SrBi2SnS6 (R3); r2SCAN+rVV10; isochoric specific heat at 298 K: 0.287 J/(g K)
Zn2TiO4 (Fd-3m); r2SCAN; isochoric specific heat at 298 K: 0.565 J/(g K)
Hf$_3$SiO$_8$ (P$\bar{4}$3m); r2SCAN; isochoric specific heat at 298 K: 0.304 J/(g K)
CsBa$_2$SnS$_4$Cl (I4/mcm); r2SCAN+rVV10; isochoric specific heat at 298 K: 0.307 J/(g K)